| compound | space group | case | theory | remark | energy of formation [eV/atom] | lab value |
|---|---|---|---|---|---|---|
| Ag2In3Sn | Fmm2 | - | r²SCAN | - | -0.01 | - |
| YCs2BiSeS3 | #6 | - | PBEsol | - | -1.34 | - |
| intermetallic Ba2HgIn | #225 | - | SCAN+rVV10 | - | -0.65 | - |
| Al4Ga | I4/m | - | mBEEF | - | 0.00 | - |
| SrCdC2N4 | R-3m | 1 + 1 superlattice | PET-OMat-S (machine-learned potential) | - | -0.45 | - |
| intermetallic Au5Sn | #155 | - | MACE-MPA-0 (machine-learned potential) | - | -0.03 | formation enthalpy -34.8 kJ/mol (ζ′, hcp) |
| Sr2LaAgF8 | I4/mmm | - | PET-MAD-S 1.6+D3(BJ) (machine-learned potential) | - | -3.84 | - |
| AuCuAl2O4 (gold copper aluminum oxide) | #187 | - | LAK | - | -2.25 | - |
| IrSiGe | #31 | - | HSE06 | - | -0.43 | - |
| La2YScO6 (lanthanum yttrium scandium oxide) | #1 | - | optB88-vdW | doubtful: it includes the strain energy of another functional's geometry | -3.82 | - |
| Mg3HgZn4S8 | P3m1 | - | vdW-DF3-opt1 | doubtful: it includes the strain energy of another functional's geometry | -1.04 | - |
| intermetallic In2ScTi5Ag4 | #139 | - | PBEsol | - | -0.07 | - |